First-principles data

* B1-phase AlN with Zn occupying 25% and Ta occupying 12.5% of cation sites, fully relaxed, single Al30Zn12Ta6N48 SQS: HSE06 on r2SCAN+rVV10 geometries (remark: this method missed its lab check) calculated band-gap energy (counting any defect levels) 2.03 eV
* polar orthorhombic (Pca21) ZrO2 with La on 12.5% of the cation sites and F on 6.25% of the anion sites, stress-free, one quasi-random Zr28La4O60F4 cell: LDA (remark: not checked against measurements) calculated band-gap energy (counting any defect levels) 3.81 eV
* perovskite-phase SrTiO3 with Ca occupying 4 of the Sr sites in 8 formula units, one quasi-random cell, (001) film at -3% biaxial strain, space group P42mc: HSE06 on r2SCAN+rVV10 geometries (remark: not checked against measurements; for one orientation of the dopants) calculated band-gap energy 3.81 eV
* polar orthorhombic (Pca21) Hf0.5Zr0.5O2, (001) film at -3% biaxial strain, one quasi-random Hf16Zr16O64 cell: HSE06 on r2SCAN+rVV10 geometries (remark: not checked against measurements) calculated band-gap energy 5.65 eV
* ZrO2 (polar orthorhombic Pca2₁) doped with Y on 6.25% of the cation sublattice and charge-balanced by vacancies on 1.56% of O sites, (001) film, 0% biaxial strain, one Zr30Y2O63 SQS: HSE06 on r2SCAN+rVV10 geometries (remark: not checked against measurements) calculated band-gap energy (counting any defect levels) 4.84 eV
* antipolar Pbca phase of HfO2 with 3.12% cation-site Ta and 1.56% anion-site N substitution, fully relaxed, single Hf31TaO63N SQS: LDA (remark: not checked against measurements) calculated band-gap energy (counting any defect levels) 3.71 eV
* tetragonal (P42/nmc) ZrO2 co-doped with 12.5 at.% Sc and 12.5 at.% Nb (cation basis), fully relaxed, single Zr24Sc4Nb4O64 SQS: HSE06 (remark: not checked against measurements) calculated band-gap energy (counting any defect levels) 5.02 eV
* w-CdSe with a 180° domain wall on (10-10), zigzag IDB* between domains of opposite polarity: HSE06 on r2SCAN+rVV10 geometries (remark: not checked against measurements; small changes of the gap are unreliable) calculated band-gap energy (of a single domain, on the supercell's k-mesh) 1.53 eV, calculated band-gap energy (with the walls, on the supercell's k-mesh) 1.57 eV, valence band edge relative to the single-domain value -0.01 eV, change in conduction band minimum from the single-domain value 0.03 eV
* wurtzite Al0.67Sc0.33N carrying Mg on the cation sublattice at 4.17% site occupancy and O on the anion sublattice at 4.17% site occupancy, fully relaxed, single Al30Sc16Mg2N46O2 SQS: LDA (remark: the same calculation in HSE06 missed its lab check) calculated band-gap energy (counting any defect levels) 2.97 eV
* P21/c monoclinic HfO2 with 12.5% Gd and 6.25% Ge cation-site substitution and 3.12% compensating O-site vacancies, fully relaxed, single Hf26Gd4Ge2O62 SQS: r2SCAN+rVV10 (remark: not checked against measurements; a more distorted form of the stress-free monoclinic phase is lower; 4f levels left out) calculated band-gap energy (counting any defect levels) 4.08 eV
* Hf0.5Zr0.5O2 (polar orthorhombic Pca2₁) doped with Sr on 3.12% of the cation sublattice and charge-balanced by vacancies on 1.56% of O sites, (001) film, -1% biaxial strain, one Zr16Hf15SrO63 SQS: HSE06 on r2SCAN+rVV10 geometries (remark: not checked against measurements) calculated band-gap energy (counting any defect levels) 5.23 eV
* ZrO2 (polar orthorhombic Pca2₁) doped with Ba on 3.12% of the cation sublattice and charge-balanced by vacancies on 1.56% of O sites, polar-phase (111) in-plane lattice, ε∥ = -2%, this phase in its lowest-energy epitaxial orientation, single quasirandom Zr31BaO63 supercell: HSE06 on r2SCAN+rVV10 geometries (remark: not checked against measurements) calculated band-gap energy (counting any defect levels) 5.27 eV
* Al0.75Sc0.25N, layered hexagonal, buckling suppressed by constraint, Y dopant on 8.33% of cation sites, epitaxially strained to the (0001) plane of the wurtzite phase at +1% biaxial strain, single Al32Sc12Y4N48 SQS: HSE06 on r2SCAN+rVV10 geometries (remark: this method missed its lab check) calculated band-gap energy (counting any defect levels) 2.56 eV
* SrTiO3 perovskite with 2 Nd on Sr sites and 1 strontium vacancy per 4 f.u., lowest-energy configuration in the search, zero-stress geometry, symmetry Cm: HSE06 on r2SCAN+rVV10 geometries (remark: not checked against measurements; 4f levels left out) calculated band-gap energy 3.77 eV
* orthorhombic antipolar HfO2 (space group No. 61, Pbca) containing zirconium on 75% of its cation sites, fully relaxed, single Zr24Hf8O64 SQS: LDA calculated band-gap energy (counting any defect levels) 3.90 eV
* AlN, layered hexagonal, buckling suppressed by constraint, Sc dopant on 16.7% of cation sites, epitaxially strained to the (0001) plane of the wurtzite phase at +3% biaxial strain, single Al40Sc8N48 SQS: HSE06 on r2SCAN+rVV10 geometries (remark: this method missed its lab check) calculated band-gap energy (counting any defect levels) 3.28 eV
* t-Hf0.5Zr0.5O2:Mg (P42/nmc) with 3.12% Mg on the cation sublattice and 1.56% charge-compensating V_O on the O sublattice, polar-phase (111) in-plane lattice, ε∥ = -1%, this phase in its lowest-energy epitaxial orientation, single quasirandom Zr16Hf15MgO63 supercell: r2SCAN (remark: not checked against measurements; the tetragonal cell is distorted, and is tetragonal only on average) calculated band-gap energy (counting any defect levels) 4.52 eV
* Ruddlesden–Popper (RP) compound Ba2HfO4, (001) film, 0% epitaxial strain, I4/mmm structure: PBEsol (remark: not checked against measurements) calculated band-gap energy 3.37 eV
* zinc blende AlN with Mg on 12.5% of the cation sites and Zr on 12.5% of the cation sites, stress-free, one quasi-random Al36Mg6Zr6N48 cell: HSE06 on r2SCAN+rVV10 geometries (remark: this method missed its lab check) calculated band-gap energy (counting any defect levels) 3.21 eV
* P21/c Hf0.5Zr0.5O2 with 18.8% of the cations replaced by Dy, charge-balanced by O vacancies at 4.69% site concentration, fully relaxed, single Hf13Zr13Dy6O61 SQS: HSE06 (remark: not checked against measurements; 4f levels left out) calculated band-gap energy (counting any defect levels) 5.30 eV
* P21/c Hf0.5Zr0.5O2 with 12.5% of the cations replaced by Er, charge-balanced by O vacancies at 3.12% site concentration, fully relaxed, single Hf14Zr14Er4O62 SQS: HSE06 on r2SCAN+rVV10 geometries (remark: not checked against measurements; 4f levels left out) calculated band-gap energy (counting any defect levels) 5.15 eV
* La–Ge co-doped polar o-phase Hf0.5Zr0.5O2 (Pca2_1) with La on 12.5% and Ge on 6.25% of cation sites, compensated by vacancies on 3.12% of O sites, fully relaxed, single Hf13Zr13La4Ge2O62 SQS: LDA (remark: not checked against measurements) calculated band-gap energy (counting any defect levels) 3.55 eV
* antiparallel CdBr2/InSe heterobilayer with AbbA CbA stacking (CdBr2 on top), site order bottom to top, uppercase = anion, coherently strained layers: rev-vdW-DF2 with spin-orbit coupling (remark: not checked against measurements) calculated band-gap energy 1.39 eV
* orthorhombic antipolar Hf0.5Zr0.5O2 (space group No. 61, Pbca) containing tin on 12.5% of its cation sites, fully relaxed, single Hf14Zr14Sn4O64 SQS: HSE06 on r2SCAN+rVV10 geometries (remark: not checked against measurements) calculated band-gap energy (counting any defect levels) 5.43 eV
* t-HfO2:Ba (P42/nmc) with 3.12% Ba on the cation sublattice and 1.56% charge-compensating V_O on the O sublattice, polar-phase (001) in-plane lattice, ε∥ = -2%, this phase in its lowest-energy epitaxial orientation, single quasirandom Hf31BaO63 supercell: HSE06 on r2SCAN+rVV10 geometries (remark: not checked against measurements; the tetragonal cell is distorted, and is tetragonal only on average) calculated band-gap energy (counting any defect levels) 5.81 eV
* polar orthorhombic (Pca21) HfO2 with Ce on 6.25% of the cation sites, (111) film at -3% biaxial strain, one quasi-random Hf30Ce2O64 cell, uniform polarization reversal through the tetragonal structure: HSE06 on r2SCAN+rVV10 geometries calculated band-gap energy (at the transition state) 4.25 eV
* rutile TiO2 supercell (8 formula units) containing 1 oxygen vacancy and 2 Al substituting for Ti, (100) film strained to lattice-match RuO2, minimum-energy configuration among those sampled, P1 space group: DD-PBE0 on r2SCAN+rVV10 geometries (remark: not checked against measurements; functionals give different space groups) calculated band-gap energy 3.78 eV
* calcium and vanadium co-doped AlN, hexagonal BN-like polymorph with planarity enforced, 8.33% and 4.17% of cation sites respectively, fully relaxed, single Al42Ca4V2N48 SQS: HSE06 on r2SCAN+rVV10 geometries (remark: this method missed its lab check) calculated band-gap energy (counting any defect levels) 1.64 eV
* brookite-type TiO2 with 2 Al on the Ti sublattice and 1 vacancy on the O sublattice per 8 formula units, single stress-free SQS cell, P1: HSE06 on r2SCAN+rVV10 geometries (remark: not checked against measurements; the brookite cell's phonons weren't tested) calculated band-gap energy 4.17 eV
* GaN, layered hexagonal, buckling suppressed by constraint, Sc dopant on 25% of cation sites, epitaxially strained to the (0001) plane of the wurtzite phase at +1% biaxial strain, single Ga36Sc12N48 SQS: HSE06 on r2SCAN+rVV10 geometries (remark: this method missed its lab check) calculated band-gap energy (counting any defect levels) 3.09 eV
* La/Nb co-substituted Pca2₁ HfO2 (La on 6.25% of cation sites, Nb on 6.25% of cation sites), σ = 0, one Hf28La2Nb2O64 SQS supercell, coherent polarization reversal with polar/spacer layer exchange: HSE06 on r2SCAN+rVV10 geometries (remark: another path to the same state is lower) calculated band-gap energy (at the transition state) 4.98 eV
* monoclinic (P21/c) HfO2 with Fe on 6.25% of the cation sites and compensating vacancies on 1.56% of the O sites, stress-free, one quasi-random Hf30Fe2O63 cell: HSE06 (remark: not checked against measurements) calculated band-gap energy (counting any defect levels) 3.77 eV